First-principles data

HSE06-D3(BJ)//r2SCAN+rVV10 with a ωB97M-V cluster correction gives the etch step (*Si)2(*SiH)Si(NH2) + HF(g) → (*Si)2(*SiH)SiF + NH3(g) (HF replacing NH2) on silicon (100)-(2×1) surface whose dimers each carry one NH<sub>2</sub> and one H, with NH<sub>2</sub> always on the same side of the row (1.18 nm² cell) (remark: r2SCAN+rVV10 missed its lab check on barriers) a reaction barrier measured from the adsorbed initial state of 0.39 eV, a TS energy relative to isolated reactants of -0.30 eV and a ΔE‡_rev (adsorbed products → TS) of 0.85 eV. r2SCAN+rVV10 predicts that the reaction SiH3CH3(g) → SiH3* + CH3* (dissociative adsorption) at the two atoms of one dimer (bare Ge and bare Ge) on otherwise H-covered Si(001)-2×1 (2.36 nm² cell) (remark: this method missed its lab check on barriers) has an activation energy with respect to the adsorbed reactant of 1.49 eV, an E<sub>TS</sub> relative to separated reactants of 1.01 eV, a reverse activation energy of 2.74 eV and an overall energy barrier (largest rise from any state to a later one) of 1.49 eV. r2SCAN+rVV10 gives the reaction SiH2Cl2(g) → SiHCl2* + H* (dissociative adsorption) at the two atoms of one dimer (bare Si and bare Si) on clean Si(001)-2x1, one As in the nearest non-bonded like site of the top layer (2.36 nm² cell) (remark: this method missed its lab check on barriers) an activation energy with respect to the adsorbed reactant of 0.17 eV, an E<sub>TS</sub> relative to separated reactants of -0.22 eV, a reverse activation energy of 2.21 eV and an overall energy barrier (largest rise from any state to a later one) of 0.17 eV. rev-vdW-DF2//r2SCAN+rVV10 gives the etch step CH3F(g) → CH3 (on 3 Co) + F (on 3 Co) (CH3F breaking its C-F bond) on clean Co(0001) (0.84 nm² cell) (remark: not checked against measurements) a reaction barrier with respect to the adsorbed reactant of 1.03 eV, a transition state energy with respect to the separated reactants of 0.83 eV, a reverse activation energy of 2.22 eV and an overall barrier (largest rise from any state to a later one) of 1.03 eV.